First-principles data

r2SCAN+rVV10 gives the (110) face of W carrying half a monolayer of O adatoms in threefold hollows with 2×1 periodicity, following adsorptive uptake of 21.2 F per nm² (lateral cell area of 1.13 nm²) (remark: a rebuilt layer, which a real surface needn't reach; from a provisional projection) an average ICOHP of the intact W–O back bonds before surface modification (lifted surface W bonded to 5 added F) of -4.25 eV and an ICOHP_avg of retained W–O back bonds following the modification step (lifted surface W coordinated by 5 introduced F) of -6.82 eV.
r2SCAN+rVV10 predicts that initially pristine α-Al2O3(1-102) after substitution of 2 Br for each of 6.6 O atoms per nm² (lateral cell area of 1.22 nm²) (remark: a rebuilt layer, which a real surface needn't reach; from a provisional projection) has an average ICOHP of the intact Al–O back bonds before surface modification (lifted surface Al bonded to 3 added Br) of -4.35 eV and an ICOHP_avg of retained Al–O back bonds following the modification step (lifted surface Al coordinated by 3 introduced Br) of -5.06 eV.
r2SCAN+rVV10 predicts that the clean rutile GeO2(110) surface after O → 2 Br exchange at 0.9 O sites per nm² (lateral cell area of 1.07 nm²) (remark: from a provisional projection; sensitive to the slab's thickness) has a mean ICOHP of the intact Ge–O back bonds before modification, for surface Ge bonded to 1 Br of the added atoms of -5.55 eV and an ICOHP_avg,after of retained Ge–O back bonds for surface Ge coordinated by 1 added Br of -5.49 eV.
r2SCAN+rVV10 gives β-Ga2O3(010) prehydroxylated to 5.8 terminal and 5.8 bridging OH per nm² and then covered with 2.9 adsorbed HF per nm² (lateral cell area of 1.37 nm²) (remark: from a provisional projection; the starting surface has a lower form) a mean ICOHP of the intact Ga–O back bonds before modification, for surface Ga bonded to 1 F of the added atoms of -4.82 eV and an ICOHP_avg,after of retained Ga–O back bonds for surface Ga coordinated by 1 added F of -4.59 eV.